First-principles data

Q: What does N12 give for a neutral Al vacancy in CaPt2AlGe (P4/nmm) (30-atom cell)?
A: The mean density of states in a window of roughly ±0.4 eV centred on E_F is 0.519 states/eV per atom.

Q: What does PBEsol give for Mn₄As₆S₃ (R3m) (remark: doubtful: the average over energy may be far from the value at the Fermi level itself, and can even change the other way)?
A: The mean density of states in a window of roughly ±0.4 eV centred on E_F is 0.327 states/eV per atom.

Q: What does PBEsol give for substitutional silver in fcc gold (x_Ag = 3.7%)?
A: The mean density of states in a window of roughly ±0.4 eV centred on E_F is 0.279 states/eV per atom.

Q: What does PBEsol give for a neutral missing aluminum atom in Zr₃RhCu₂Al₃ (P31m) (27 atoms/cell)?
A: The mean density of states in a window of roughly ±0.4 eV centred on E_F is 0.776 states/eV per atom.

Q: What does HSE12s give for a titanium atom occupying a scandium lattice site in Li₂ScMnS₄ (P2/m) (substituted fraction x = 1/4)?
A: The mean density of states in a window of roughly ±0.4 eV centred on E_F is 0.127 states/eV per atom, the spin polarization around the Fermi energy is 99.64 %, the net μ_spin per cell is 17 μ_B and the largest local spin magnetic moment μ_spin is 4.351 μ_B.

Task: estimate the HSE06 result for a neutral Al vacancy (14-fold site) in Ru2PtAl3 (Cmmm) (24-atom cell).
Answer: mean density of states in a window of roughly ±0.4 eV centred on E_F 0.376 states/eV per atom

Q: What does r2SCAN+D3(BJ) give for a neutral Hf-on-Cu antisite in Hf4CuZn (P4/mcc) (24-atom cell)?
A: The mean density of states in a window of roughly ±0.4 eV centred on E_F is 0.912 states/eV per atom.

Q: What does TM give for Ba substituting for La (next to 4 Ga and 10 La) in La8FeGa2 (P-1) (1 in 24)?
A: The mean density of states in a window of roughly ±0.4 eV centred on E_F is 0.995 states/eV per atom.

Q: What does optPBE-vdW give for Pd2AgCuIn (R3m)?
A: The mean density of states in a window of roughly ±0.4 eV centred on E_F is 0.510 states/eV per atom.

Task: estimate the r2SCAN result for a boron atom occupying a germanium lattice site (site 2 of 4) in SnGe₅ (C222₁) (substituted fraction x = 1/20).
Answer: mean density of states in a window of roughly ±0.4 eV centred on E_F 0.156 states/eV per atom

Q: What does PBEsol give for Hf₅C₄N (C2/m)?
A: The mean density of states in a window of roughly ±0.4 eV centred on E_F is 0.161 states/eV per atom.

Q: What does SCAN give for Y₃Au₂Al₇ (R3̄m)?
A: The mean density of states in a window of roughly ±0.4 eV centred on E_F is 0.354 states/eV per atom.

Q: What does LDA+SOC give for a niobium atom occupying a molybdenum lattice site (site 2 of 4) in Ta₂Mo₃ (P4/mmm) (x_Nb = 16.7%)?
A: The mean density of states in a window of roughly ±0.4 eV centred on E_F is 0.749 states/eV per atom.

Task: estimate the r2SCAN result for a thallium atom occupying an indium lattice site (4-fold site) in MgSnIn₄S₈ (R3m) (substituted fraction x = 1/8).
Answer: mean density of states in a window of roughly ±0.4 eV centred on E_F 0.094 states/eV per atom

Q: What does vdW-DF-cx give for Y₃Ta₆ON₁₁ (Cm) (large pair separation)?
A: The mean density of states in a window of roughly ±0.4 eV centred on E_F is 0.227 states/eV per atom.

Q: What does HSE06 give for a sulfur atom occupying a nitrogen lattice site in Ti₅Ge₃N (P6₃/mcm) (substituted fraction x = 1/4) (remark: doubtful: the average over energy may be far from the value at the Fermi level itself, and can even change the other way)?
A: The mean density of states in a window of roughly ±0.4 eV centred on E_F is 0.396 states/eV per atom.

Task: estimate the mBEEF result for a neutral H interstitial in Ti7Co3 (P63mc) (40-atom cell).
Answer: mean density of states in a window of roughly ±0.4 eV centred on E_F 1.166 states/eV per atom

Task: estimate the WC result for U₃Ga₅ (Cmmm).
Answer: mean density of states in a window of roughly ±0.4 eV centred on E_F 1.555 states/eV per atom

Q: What does r2SCAN+SOC give for a neutral missing scandium atom in Sc₂HfN₂ (R3̄m) (35 atoms/cell)?
A: The mean density of states in a window of roughly ±0.4 eV centred on E_F is 0.496 states/eV per atom.

Task: estimate the r2SCAN result for a potassium atom occupying a lanthanum lattice site in CaLaSe₂ (P4/mmm) (x_K = 6.25%).
Answer: mean density of states in a window of roughly ±0.4 eV centred on E_F 0.357 states/eV per atom

Task: estimate the HSE06 result for a mercury atom occupying a zinc lattice site in Zr₅ZnSn₃ (P6₃/mcm) (substituted fraction x = 1/4).
Answer: mean density of states in a window of roughly ±0.4 eV centred on E_F 0.586 states/eV per atom

Task: estimate the r2SCAN result for a gallium atom occupying a tin lattice site in Mn₂AgSnSe₄ (I4̄2m) (substituted fraction x = 1/4).
Answer: mean density of states in a window of roughly ±0.4 eV centred on E_F 0.197 states/eV per atom, spin polarization around the Fermi energy -6.29 %, net μ_spin per cell 0.661 μ_B and largest local spin magnetic moment μ_spin 4.333 μ_B

Q: What does HSE06 give for V₄Mo₃ (R3̄m)?
A: The mean density of states in a window of roughly ±0.4 eV centred on E_F is 0.780 states/eV per atom.

Q: What does r2SCAN+SOC give for a neutral missing tin atom (5-fold site) in Sr₂Mg₄Sn₃Bi (P4̄m2) (30 atoms/cell) (remark: doubtful)?
A: The mean density of states in a window of roughly ±0.4 eV centred on E_F is 0.290 states/eV per atom.

Q: What does PBEsol give for a neutral calcium-on-bismuth antisite in Ca₅Si₂Bi (Fmmm) (32 atoms/cell)?
A: The mean density of states in a window of roughly ±0.4 eV centred on E_F is 0.490 states/eV per atom.

Q: What does HSE06 give for TiCo₄Ge₆ (I4̄2m)?
A: The mean density of states in a window of roughly ±0.4 eV centred on E_F is 0.362 states/eV per atom.

Q: What does PBEsol give for V12Co3Pd (Fm-3)?
A: The mean density of states in a window of roughly ±0.4 eV centred on E_F is 1.111 states/eV per atom and the enthalpy of mixing ΔH_mix from the Pm3̄n end members V₃Co and V₃Pd is 1.133 meV/atom.

Task: estimate the HISS result for a neutral platinum-on-indium antisite (4-fold site) in ScPtIn₂ (C2/m) (32 atoms/cell).
Answer: mean density of states in a window of roughly ±0.4 eV centred on E_F 0.414 states/eV per atom

Q: What does PBEsol give for a neutral manganese-on-phosphorus antisite (site 1 of 3) in La₂MnIr₃P₄ (P4̄m2) (30 atoms/cell) (remark: doubtful: the cell isn't fully relaxed)?
A: The mean density of states in a window of roughly ±0.4 eV centred on E_F is 0.589 states/eV per atom, the spin polarization around the Fermi energy is 2.52 %, the net μ_spin per cell is 2.61 μ_B and the largest local spin magnetic moment μ_spin is 2.582 μ_B.

Q: What does r2SCAN give for BaPtAl₆ (P4/mmm)?
A: The mean density of states in a window of roughly ±0.4 eV centred on E_F is 0.289 states/eV per atom.

Task: estimate the r2SCAN result for Sc₂Ni₃Si (P6₃/mmc).
Answer: mean density of states in a window of roughly ±0.4 eV centred on E_F 0.561 states/eV per atom

Q: What does r2SCAN give for a neutral interstitial hydrogen atom in CoNi₃Ge₂Si₂ (Amm2) (32 atoms/cell)?
A: The mean density of states in a window of roughly ±0.4 eV centred on E_F is 0.204 states/eV per atom.